First-principles data

- BaCuLaS3 [Cmcm]: GW (G0W0 from r2SCAN) lowest photon energy hν with α ≥ 10 μm⁻¹ 3.495 eV, reflectance at 589 nm 20.02 %, index of refraction n for 589 nm light 2.619, imaginary refractive index (589 nm) 0.001, index of refraction n for 193 nm light 2.540, imaginary refractive index (193 nm) 1.538
- B2 GaRh(110) [Pm-3m], 8.5 Å thick: PBEsol work function 4.98 eV